{"formula": "Li2 Tl1", "sg": "Cmcm", "case": "indium-on-thallium substitution, substituted fraction x = 1/12", "xc": "SevenNet-0 (machine-learned potential)", "energy of substitution [eV]": -0.19}
{"formula": "C7 Ta4 Zr3", "sg": "C2/m", "case": "titanium-on-zirconium substitution (site 1 of 2), substituted fraction x = 1/9", "xc": "DFT (PBEsol)", "energy of substitution [eV]": 0.28}
{"formula": "Ta4WTe10", "sg": "Cm", "case": "Br substituting for Te (site 5 of 10), 1 in 30", "xc": "r2SCAN+rVV10", "energy of substitution [eV]": -0.94}
{"formula": "Fe1 Mg2 Rh4 Zr1", "sg": "P4/mmm", "case": "calcium-on-magnesium substitution (site 2 of 2), substituted fraction x = 1/8", "xc": "DFT (PBEsol)", "energy of substitution [eV]": 1.34}
{"formula": "1T-titanium ditelluride", "sg": "P-3m1", "case": "vanadium-on-titanium substitution, substituted fraction x = 1/9", "xc": "PET-OMat-S (machine-learned potential)", "remark": "doubtful: it includes the strain energy of another functional's geometry", "energy of substitution [eV]": 1.13}
{"formula": "trigonal silver fulminate (AgNCO)", "sg": "R-3", "case": "zinc-on-silver substitution, substituted fraction x = 1/6", "xc": "r2SCAN+D4", "remark": "doubtful: it includes the strain energy of another functional's geometry", "energy of substitution [eV]": 0.53}
{"formula": "Au3 Pt1 Zr2", "sg": "P4mm", "case": "molybdenum-on-zirconium substitution (next to 6 Au and 4 Pt), substituted fraction x = 1/8", "xc": "WC", "remark": "doubtful: it includes the strain energy of another functional's geometry", "energy of substitution [eV]": 3.26}
{"formula": "orthorhombic perovskite lanthanum scandate", "case": "hafnium-on-scandium substitution, substituted fraction x = 1/8", "xc": "r2SCAN meta-GGA", "remark": "doubtful", "energy of substitution [eV]": 1.82}
{"formula": "CaAu6Si2", "sg": "P4/mmm", "case": "Pt substituting for Au (14-fold site), 1 in 24", "xc": "HSE06 hybrid DFT", "energy of substitution [eV]": -0.35}
{"formula": "niobium gallium carbide MAX phase", "sg": "P63/mmc", "case": "lithium-on-gallium substitution, substituted fraction x = 1/8", "xc": "DFT-LDA", "remark": "doubtful: it includes the strain energy of another functional's geometry", "energy of substitution [eV]": 1.53}
{"formula": "Ge1 Ta1 Ti2", "sg": "P4/mmm", "case": "indium-on-germanium substitution, substituted fraction x = 1/8", "xc": "HSE06 hybrid DFT", "energy of substitution [eV]": 1.40}
{"formula": "Cr3Si-type V3Ni", "case": "aluminum-on-nickel substitution, substituted fraction x = 1/8", "xc": "HSE06 hybrid DFT", "energy of substitution [eV]": -0.44}
{"formula": "Ge2 Hf3 Ni4 Si2", "sg": "C2/m", "case": "indium-on-silicon substitution, substituted fraction x = 1/6", "xc": "HSE06 hybrid DFT", "energy of substitution [eV]": 2.16}
{"formula": "C5 Mo1 Ta2 Zr2", "sg": "Cm", "case": "tin-on-tantalum substitution (site 1 of 2), substituted fraction x = 1/6", "xc": "DFT-LDA", "remark": "doubtful: it includes the strain energy of another functional's geometry", "energy of substitution [eV]": 5.93}
{"formula": "C5 Hf2 Ti6", "sg": "Cm", "case": "vanadium-on-hafnium substitution (4-fold site), substituted fraction x = 1/4", "xc": "r2SCAN+SOC", "remark": "doubtful: it includes the strain energy of another functional's geometry", "energy of substitution [eV]": 0.45}
{"formula": "ordered Cd0.125Zn0.875S0.75Se0.25", "sg": "P1", "case": "arsenic-on-selenium substitution (next to 4 Zn), substituted fraction x = 1/4", "xc": "MACE-MPA-0 (machine-learned potential)", "energy of substitution [eV]": 1.63}